DFT results

r2SCAN+rVV10 predicts that a 6-atom W cluster on β-Si₃N₄(10-10) with 4.5 NH₂ and 4.5 NH per nm² (most stable three-dimensional or standing geometry) has a shortest W-W distance within the cluster of 2.34 Å, a shortest distance to a surface N atom of 2.26 Å, a net Bader charge on the cluster of 0.20 e, a net Hirshfeld spin moment on the cluster of 0.0 μB and an adhesion energy against the free cluster frozen in this shape (positive if bound) of 5.55 eV.
r2SCAN+rVV10 predicts that W_6 on clean GaN(10-10) (lowest-energy structure lying parallel to the surface) (remark: the flat form isn't level) has a shortest W-W distance within the cluster of 2.31 Å, a shortest distance to a surface N atom of 1.88 Å, a net Bader charge on the cluster of 2.00 e, a net Hirshfeld spin moment on the cluster of 2.2 μB and an adhesion energy against the free cluster frozen in this shape (positive if bound) of 14.34 eV.
r2SCAN+rVV10 predicts that a 4-atom W cluster on bare TiC(100) (lowest heaped or upright form) has a shortest W-W distance within the cluster of 2.40 Å, a shortest distance to a surface C atom of 1.95 Å, a net Bader charge on the cluster of 0.85 e, a net Hirshfeld spin moment on the cluster of 0.9 μB and an adhesion energy against the free cluster frozen in this shape (positive if bound) of 9.43 eV.